First-principles data

According to r2SCAN + SOC, Cs3RhH6 in Fm-3m has a r2SCAN gap with the coupling of 3.00 eV. According to r2SCAN + SOC, K3NaCr2O8 in C2/c has a r2SCAN gap with the coupling of 3.28 eV. At the r2SCAN + SOC level, C18H22Cl4N10O3Re2 in C2/m shows a r2SCAN gap with the coupling of 1.39 eV. At the r2SCAN + SOC level, POF in P21 shows a r2SCAN gap with the coupling of 4.23 eV. According to r2SCAN + SOC, CH3N5 in P212121 has a r2SCAN gap with the coupling of 3.90 eV. At the r2SCAN + SOC level, LaCdSbO in P4/nmm shows a r2SCAN gap with the coupling of 0.83 eV. According to r2SCAN + SOC, BaSrLaBiO6 in Pc has a r2SCAN gap with the coupling of 2.77 eV. At the r2SCAN + SOC level, BaPdThSe3 in Cmcm shows a r2SCAN gap with the coupling of 1.03 eV. At the r2SCAN + SOC level, C7H11N3O3 in P-1 shows a r2SCAN gap with the coupling of 2.13 eV. At the r2SCAN + SOC level, C20H22F4O6S2 in C2 shows a r2SCAN gap with the coupling of 4.45 eV. According to r2SCAN + SOC, RbZnAlAs2 in Cmme has a r2SCAN gap with the coupling of 1.31 eV. At the r2SCAN + SOC level, C3H12Ag2Br2N6S3 in P2/c shows a r2SCAN gap with the coupling of 3.18 eV. According to r2SCAN + SOC, C30H48O in P1 has a r2SCAN gap with the coupling of 4.03 eV. According to r2SCAN + SOC, BaSn2Cl6 in C2/m has a r2SCAN gap with the coupling of 3.45 eV. At the r2SCAN + SOC level, C18H14BrN3O2S in P-1 shows a r2SCAN gap with the coupling of 2.49 eV. According to r2SCAN + SOC, MgCuAs in Pnma has a r2SCAN gap with the coupling of 0.23 eV.